Formula  Symmetry  System  Functional  Remark  Result
zirconium(IV) telluride (ZrTe2)  P63/mmc, No. 194  -  DFT-r2SCAN  doubtful: the average over energy may be far from the value at the Fermi level itself, and can even change the other way  DOS near EF (about ±0.2 eV) 0.269 states/eV per atom
BaFeSbO6  P312, No. 149  -  AM05  doubtful: it includes the strain energy of another functional's geometry  formation energy -1.7 eV per atom
calcite-type manganese(II) carbonate  -  uniaxial strain ε = -2% along [0001]  DFT-r2SCAN  -  magnetic moment per atom 0.0 μ_B/atom
Zr4N3  R3m, No. 160  -  DFT-PBEsol  -  mean atomic volume 14 Å^3/atom
TlHBr2  I4/mcm  -  SG4  -  bulk modulus B0 16 GPa
Ta2MoS4Se2  P-6m2, No. 187  -  DFT (LDA)  -  DOS near EF (about ±0.2 eV) 0.579 states/eV per atom
ZnLuAlSe4  I-4  -  DFT-PBEsol  -  strong-absorption onset (α = 10 μm⁻¹) 3.089 eV; R(589 nm) 23.87 %; 589 nm refractive index 2.911; k (589 nm) 0.000; 193 nm refractive index 1.965; k (193 nm) 1.826
MgIn2AlSn2  Ibam, No. 72  -  DFT-r2SCAN  -  mean atomic volume 25 Å^3/atom
Rb2MnF5  P4/mmm  on the lattice of Cs2MnF5  LDA+U  -  magnetic moment per atom 0.5 μ_B/atom
Mg3PtPd8  R-3m  -  PET-OMAD-S (machine-learned potential)  -  frequency of the lowest Γ-point optical mode (negative values denote imaginary frequencies) -53.17 1/cm
ordered ZnSe0.8Te0.2  R3m, No. 160  -  DFT-r2SCAN  -  unit cell dimension a 4.073 angstrom; unit-cell edge length c 49.84 angstrom; ρ 5.360 g/cc; average nearest-neighbor distance 2.467 angstrom
Ag2TeCl6  R-3, No. 148  -  rev-vdW-DF2  -  mean atomic volume 25 Å^3/atom
BiAs7S12  Pm, No. 6  biaxial ε∥ = +1.6%, (010) plane  rVV10  -  E_strain 1.569 meV/atom; mean in-plane normal stress in the tension-positive convention 0.646 GPa
Ca3NbFe2S9  P-3m1, No. 164  -  DFT-HSE06  -  DOS near EF (about ±0.4 eV) 0.253 states/eV per atom; spin polarisation in the vicinity of the Fermi level -7.94 %; largest on-site spin moment 3.822 μB
Ti3STe5  P3m1, No. 156  biaxial ε∥ = +3%, (0001) plane  rev-vdW-DF2  -  DOS near EF (about ±0.2 eV) 0.577 states/eV per atom; E_strain 12.62 meV/atom; mean in-plane normal stress in the tension-positive convention 2.612 GPa
V5Cu  P4/mmm, No. 123  -  DFT-PBEsol  -  frequency of the lowest Γ-point optical mode (negative values denote imaginary frequencies) 93.69 1/cm
VPd3  P63/mmc, No. 194  biaxial ε∥ = +0.75%, (0001) plane  DFT-PBEsol  -  DOS near EF (about ±0.2 eV) 0.842 states/eV per atom; spin polarisation in the vicinity of the Fermi level 60.60 %; largest on-site spin moment 0.963 μB; magnetocrystalline anisotropy per atom (positive favours an easy axis over an easy plane) -0.107 meV/atom; magnetocrystalline anisotropy energy per unit volume (positive values favor an easy axis) -1.205 MJ/m³; atomic orbital magnetic moment (most magnetic element) -0.002 μB
Ti3WCN2  Imm2  -  DFT-r2SCAN  -  calculated E_gap 0.0 eV
cubic double perovskite strontium aluminum tantalate  -  -  PET-OMat-S (machine-learned potential)  -  mean atomic volume 12 Å^3/atom
AlB4NP4  R3m, No. 160  pressure: 5 GPa  DFT-PBEsol  -  mean atomic volume 11 Å^3/atom
Tl2HgSnS4  C2  -  DFT-HSE06  -  formation energy -0.4 eV per atom
Sr2In2Bi  Cmmm  -  DFT-r2SCAN  -  formation energy -0.7 eV per atom
Pd3Ni3Ag2AuSn6  R3, No. 146  -  DFT-r2SCAN  -  formation energy -0.2 eV per atom
Ta4Rh  I4/m, No. 87  biaxial ε∥ = -3%, (001) plane  BEEF-vdW  -  DOS near EF (about ±0.2 eV) 0.707 states/eV per atom